Calculated properties

compound & space group & case & functional & result & measured \\
\hline
Cs2GeF6 & Fm-3m & - & r2SCAN & calculated density 4.144 g/cm^3; mean NN distance 2.118 Å; lattice parameter a 8.984 Å; average Ge-site bond length (6 nearest neighbors) 1.807 Å & density 4.1 g/cm³ (298 K), a = 9.01 Å (K2PtCl6 type (J1_1)) \\
hexagonal O2Ti & P6_222, hexagonal & - & PBE & calculated density 2.197 g/cm^3; mean NN distance 1.820 Å; lattice parameter a 5.752 Å; c-axis lattice parameter 6.320 Å; average Ti-site bond length (4 nearest neighbors) 1.820 Å & O2Ti (phase not stated): density 4 g/cm³ \\
AgAuSn8 & C222 & - & LDA & calculated density 8.596 g/cm^3; mean NN distance 2.837 Å; lattice parameter a 6.429 Å; unit-cell edge length b 11.64 Å; c-axis lattice parameter 6.475 Å; average Ag-site bond length (8 nearest neighbors) 2.851 Å & - \\
MnAs & P63/mmc & started as P63/mmc & PBEsol & calculated density 7.241 g/cm^3; mean NN distance 2.465 Å; lattice parameter a 3.588 Å; c-axis lattice parameter 5.342 Å; closest interatomic contact involving manganese 2.465 Å & density 6.18 g/cm³, a = 3.71, c = 5.69 Å (NiAs type) \\
trigonal CrN2Ru & P3m1, trigonal & - & PBE & calculated density 6.846 g/cm^3; mean NN distance 1.897 Å; lattice parameter a 3.011 Å; c-axis lattice parameter 5.592 Å; average Cr-site bond length (4 nearest neighbors) 1.857 Å & - \\
GeSiN2O & P1 & P1 order with 62% unlike pairs & PBE & calculated density 3.640 g/cm^3; mean NN distance 1.708 Å; lattice parameter a 5.385 Å; unit-cell edge length b 5.671 Å; c-axis lattice parameter 6.845 Å & - \\
rock-salt NTi & Fm-3m, cubic & uniaxially strained by +2% along [001] & PBE & calculated density 5.294 g/cm^3; mean NN distance 2.116 Å; min. N–1NN distance 2.116 Å; distance from nitrogen to the furthest atom in its first coordination sphere 2.166 Å; mean transverse normal strain -0.344 % & unstrained NTi (face-centred cubic, Fm-3m): density 5.43 g/cm³ \\
Ag2CoSn & Pm & - & PBE & calculated density 9.392 g/cm^3; mean NN distance 2.721 Å; lattice parameter a 5.189 Å; unit-cell edge length b 4.524 Å; c-axis lattice parameter 5.931 Å; β angle of the conventional unit cell 92.33 ° & - \\